Computed values

crystal & symmetry & method & volume per atom [Å^3/atom] \\
\hline
TaIrPtAu & #119 & r2SCAN & 15.8 \\